{"formula": "Cd₅HgS₄Se₂", "sg": "P3m1, #156", "xc": "v2-sregTM", "theoretical width of the largest electronic gap close to EF [eV]": 0.621, "theoretical HOMO-LUMO gap [eV]": 0.621}
{"formula": "BaCaMg", "sg": "I4mm, #107", "case": "Cu replacing Mg (Cu(Mg)), 1 of 9 replaced", "xc": "r2SCAN+SOC", "remark": "doubtful: it includes the strain energy of another functional's geometry", "energy of substitution [eV]": 0.44}
{"formula": "wurtzite CdSe", "sg": "P6₃mc, #186", "xc": "HSE06", "theoretical width of the largest electronic gap close to EF [eV]": 1.645, "theoretical HOMO-LUMO gap [eV]": 1.645, "experiment": "band gap = 1.75 eV (hexagonal)"}
{"formula": "Y₂FeCo₃", "sg": "P6₃/mmc, #194", "case": "(101̄0) slab, 8.8 Å thick film", "xc": "r2SCAN", "average DOS within approximately ±0.2 eV of the Fermi level [states/eV per atom]": 0.786, "spin polarisation in the vicinity of the Fermi level [%]": -36.68, "highest spin moment of any atom [Bohr magnetons]": 2.686}